{"compound": "fcc Co(0 0 1) slab", "system": "15.6 Å thin film", "method": "SevenNet-l3i5 (machine-learned potential)", "surface energy σ [J m⁻²]": 2.05, "experimental value": "Co (Fm-3m): mean surface energy 2.282 J/m² (high temperature, near melting point)"}
{"compound": "TiNbO₄", "space_group": "I4̄m2, no. 119", "method": "r2SCAN+rVV10", "net magnetic moment μ [Bohr magnetons per atom]": 0.11}
{"compound": "L1₁-ordered PtCu", "method": "LDA", "remark": "doubtful: it includes the strain energy of another functional's geometry", "E_f [eV atom⁻¹]": -0.09}
{"compound": "rutile CrO2", "space_group": "P42/mnm", "system": "(100) surface, 8.8 Å film", "method": "LDA", "E_vac − EF [eV]": 6.28}
{"compound": "AgCu₂(101̄0) slab", "space_group": "P3̄m1, no. 164", "system": "11.7 Å thin film", "method": "LDA", "E_vac − EF [eV]": 4.92}
{"compound": "beta-SrSi₂", "method": "PBE+D3", "electronic DOS in a window of about ±0.2 eV centered on the Fermi energy [states/eV per atom]": 0.304}
{"compound": "ordered TiSi₀.₅Ge₀.₅(0 1 0) slab", "space_group": "P6̄m2, no. 187", "system": "5.2 Å thin film", "method": "revPBE", "electronic DOS in a window of about ±0.2 eV centered on the Fermi energy [states/eV per atom]": 0.872}
{"compound": "Hf₂SnS₆", "space_group": "C2/m, no. 12", "method": "SevenNet-0+D3(BJ) (machine-learned potential)", "E_f [eV atom⁻¹]": -1.31}